The etch step (*O)3SiF + HF(g) + H2O(g) → (*O)2SiF2 + *OH + H2O(g) (HF breaking the Si-O back bond, with H2O as the proton's relay; biaxially strained by +2%) on α-cristobalite SiO2(101) at a single-silanol coverage of 4.9 groups/nm² (1.70 nm² slab model) was studied in r2SCAN+rVV10, where its length of the new silicon–fluorine bond in the reaction product equals 1.58 angstrom and its length of the new oxygen–hydrogen bond in the reaction product equals 0.96 angstrom. Within r2SCAN ΔSCF on r2SCAN+rVV10 geometries, an O atom (in C2H5OZn; bonded to C and Zn) of the adsorbed product of the step O-ZnEt* + N2O → O-Zn(OEt)* + N2 (earlier: ZnEt2 binds at O-H and loses Et as C2H6) on hydroxylated wurtzite ZnO(0001) (5.6 bridging OH/nm²) (adsorbed at a surface density of 0.92 × 10¹⁴ per cm²) (remark: its lab check passed, but had no case like this; the slab has an unscreened polarization field; the product may have lower forms) is found to have a final-state contribution to the O 1s core-level shift relative to the substrate peak of 1.11 eV.